First-principles data

## MgRh$_{7}$ in Fm$\bar{3}$m
r²SCAN results
shortest Mg–Rh bond length: 2.70 Å
nearest-neighbour spacing d(Rh–Rh): 2.70 Å

## NaMoH$_{2}$F$_{8}$ in Cccm
r2SCAN+U results
shortest H–F bond length: 0.95 Å
shortest Mo–F bond length: 1.87 Å
shortest Na–F bond length: 2.35 Å

## MgRuB$_{4}$ in Pbam
r²SCAN results
nearest-neighbour spacing d(B–B): 1.68 Å
shortest Ru–B bond length: 2.22 Å
shortest Mg–B bond length: 2.54 Å

## TlAgFe$_{2}$Cl$_{8}$ in R$\bar{3}$
r2SCAN+U+rVV10 results
shortest Fe–Cl bond length: 2.20 Å
shortest Ag–Cl bond length: 2.70 Å
shortest Tl–Cl bond length: 3.49 Å

## Cs$_{2}$MgI$_{3}$Br in Immm
r2SCAN+rVV10 results
shortest Mg–Br bond length: 2.70 Å
shortest Mg–I bond length: 2.90 Å
shortest Cs–I bond length: 3.79 Å

## ZrIrAl in Amm2
r²SCAN results
shortest Ir–Al bond length: 2.53 Å
shortest Zr–Ir bond length: 2.83 Å
nearest-neighbour spacing d(Zr–Zr): 2.91 Å

## Ba4GdPt3O12 in C2/m
r²SCAN results
shortest Pt–O bond length: 1.97 Å
shortest Gd–O bond length: 2.23 Å
shortest Ba–O bond length: 2.75 Å

## K$_{2}$IrH$_{2}$F$_{8}$ in P2$_{1}$/c
r²SCAN results
shortest H–F bond length: 0.97 Å
shortest Ir–F bond length: 1.92 Å
shortest K–F bond length: 2.66 Å

## Sr$_{3}$LaAl$_{3}$TaO$_{12}$ in Cmmm
r²SCAN results
shortest Al–O bond length: 1.88 Å
shortest Ta–O bond length: 1.94 Å
shortest La–O bond length: 2.62 Å
shortest Sr–O bond length: 2.64 Å

## NaBrF4 in I4/mcm
r²SCAN results
shortest Br–F bond length: 1.92 Å
shortest Na–F bond length: 2.46 Å

## NaZn$_{2}$(HPO$_{4}$)(PO$_{4}$) in P$\bar{1}$
r²SCAN results
shortest H–O bond length: 1.00 Å
shortest P–O bond length: 1.52 Å
shortest Zn–O bond length: 1.90 Å
shortest Na–O bond length: 2.38 Å

## Y$_{3}$NbCo$_{8}$ in R3m
r²SCAN results
nearest-neighbour spacing d(Co–Co): 2.44 Å
shortest Y–Co bond length: 2.84 Å
shortest Nb–Co bond length: 2.87 Å

## Pd$_{4}$Ag$_{3}$Te in I4/mmm
r²SCAN results
shortest Pd–Ag bond length: 2.78 Å
shortest Pd–Te bond length: 2.78 Å

## C$_{14}$H$_{14}$CdCl$_{2}$N$_{2}$O in P$\bar{1}$
r2SCAN+rVV10 results
shortest H–C bond length: 1.08 Å
shortest N–C bond length: 1.29 Å
shortest C–O bond length: 1.33 Å
nearest-neighbour spacing d(C–C): 1.38 Å
shortest N–Cd bond length: 2.24 Å
shortest Cd–Cl bond length: 2.39 Å

## orthorhombic SrCeO$_{3}$
r²SCAN results
shortest Ce–O bond length: 2.24 Å
shortest Sr–O bond length: 2.50 Å

## Sr2ZnSbO6 in P21/c
r²SCAN results
shortest Sb–O bond length: 1.97 Å
shortest Zn–O bond length: 2.05 Å
shortest Sr–O bond length: 2.55 Å